* NiCo₅Ge₃ [P6₃/mcm], external pressure of 6 GPa: PBEsol relative volume variation -2.519 %
* TaPd₆Zn [P4/mmm], external pressure of 6 GPa: r2SCAN relative volume variation -2.849 %